Calculated properties

DD-r²SCANH gives BiAs7O12 (P1) a calculated smallest direct gap of 4.304 eV. rSCAN predicts that rhombohedral MnTi3S6 (R-3) has a density of states within about 0.2 eV of the Fermi level of 0.338 states/eV per atom, a spin polarisation near the Fermi level of -41.35 % and a largest spin moment on one atom of 3.700 μB.